r2SCAN meta-GGA predicts that In-on-Al substitutional defect near the amorphous Al₂O₃/amorphous InGaZn₄O₇ heterointerface (5-coordinated site (all O) in amorphous Al₂O₃, 1.7 Å away from interface 2) (remark: one site in one model; shallow levels aren't counted) has a stable charge across the gap of amorphous InGaZn4O7 of 0.00 e.

HISS gives interstitial Li atom in the vicinity of the a-HfO₂/a-InGaZn₄O₇ interface (1.6 Å into the amorphous InGaZn4O7 from interface 2, bonded to 4 O + 1 Zn at charge +1) (remark: one site in one model; shallow levels aren't counted; includes a wider rearrangement of the stack) a stable charge across the gap of amorphous InGaZn4O7 of 1 e.